Calculated properties

With DFT (PBEsol), we obtain for a random distribution of aluminum vacancies in Al3Hf [I4/mmm] (D0_22 phase, defects on 8% of Al sites, or 6.2 per 100 total sites) a root-mean-square displacement of atoms from their ideal lattice positions of 0.12 Å and a largest principal strain against the perfect crystal at equal volume (in any cell, uncertain by up to 2 points) of 1.3 %.